compound, space group, functional, result
ZrPtGa2, Cmcm, r2SCAN, "ε″ (interband, 3 eV) 16; ε″ (interband, 5 eV) 12"
LiSn(CO3)(PO4), P21/m, r2SCAN, m_e*[010] 0.51 m_e; electron effective mass along a direction 2° from [101̄] 0.92 m_e; electron effective mass along a direction 28° from [101] 1.0 m_e
PuScCaO₆, P3̄1c, r2SCAN, effective mass of electrons 20.00 m_e
GaPoBr, Pnnm, r²SCAN + spin-orbit coupling, E_g (r2SCAN+SOC) 1.13 eV
CoN2F2, P-3m1, r²SCAN+rVV10, Curie–Weiss θ -9.8 K
AlNaSiS₄, Cmcm, r2SCAN, mean atoms-in-molecules (AIM) basin volume for Na 9.5 Å^3; mean atoms-in-molecules (AIM) basin volume for Al 5.4 Å^3; mean atoms-in-molecules (AIM) basin volume for Si 5.8 Å^3; mean atoms-in-molecules (AIM) basin volume for S 33.7 Å^3
CoZrSbO6, P42nm, r²SCAN+U, effective mass of electrons 24.00 m_e
RhRuSr₂Si₂, P4̄m2, r2SCAN, spectral reflectance R(λ) at 450 nm 34 %; spectral reflectance R(λ) at 550 nm 35 %; spectral reflectance R(λ) at 633 nm 44 %; spectral reflectance R(λ) at 650 nm 45 %
Au₃Ba₄, R3̄m, r2SCAN, unscreened free-electron (Drude) plasma energy 2.78 eV; lowest principal unscreened plasma frequency 2.72 eV; lowest plasmon excitation energy 6.49 eV; plasmonic quality factor −ε_1/ε_2 at 633 nm 0.96; absorptance averaged over the solar spectrum in the opaque limit 44 %; T_vis of a 10 nm film 58 %
C12H11ClN4O2, P-1, r²SCAN + spin-orbit coupling, magnitude of the valence-band spin splitting 0.00 meV; k-linear spin-splitting coefficient of the valence band 0.00 eV Å; spin splitting Δ_CB 0.00 meV; k-linear conduction-band spin-splitting coefficient 0.00 eV Å
Re₂C, P6₃/mmc, r2SCAN, E_form -0.09 eV atom⁻¹
In₂Pt₄Pd₃, C2/m, r2SCAN, DOS at the Fermi level (SOC included) 0.55 per eV per atom
Sc₄CTe₂Se, P2/m, r2SCAN, "ε″ (interband, 3 eV) 8.6; ε″ (interband, 5 eV) 9.6"
Cu₆Pd₁₂Ta, R3̄, r2SCAN, plasma energy ħω_p 3.46 eV; square root of the mean-square Fermi velocity 4.40 ×10⁵ m/s; figure of merit ρ_0λ 19.8 ×10⁻¹⁶ Ω m²; lowest free-carrier plasma energy 3.14 eV; max. plasma freq. 4.02 eV; product of resistivity and electron mean free path along the most favourable axis 15.2 ×10⁻¹⁶ Ω m²
AgMo(SO4)2, C2/m, r²SCAN+U, silver electric field gradient (V_zz) -5.72 ×10²¹ V/m²; silver electric field gradient (EFG) asymmetry parameter 0.61; molybdenum electric field gradient (V_zz) -1.23 ×10²¹ V/m²; molybdenum electric field gradient (EFG) asymmetry parameter 0.86; unsigned quadrupole coupling constant (QCC) of Mo 0.652 MHz; highest zero-field quadrupole resonance frequency of the Mo nuclei 0.176 MHz
Sr2MnPt3Si4, P-4m2, r2SCAN, strontium electric field gradient (V_zz) 2.01 ×10²¹ V/m²; strontium electric field gradient (EFG) asymmetry parameter 0.30; unsigned quadrupole coupling constant (QCC) of Sr 14.8 MHz; highest zero-field quadrupole resonance frequency of the Sr nuclei 2.45 MHz; manganese electric field gradient (V_zz) 1.96 ×10²¹ V/m²; manganese electric field gradient (EFG) asymmetry parameter 0.00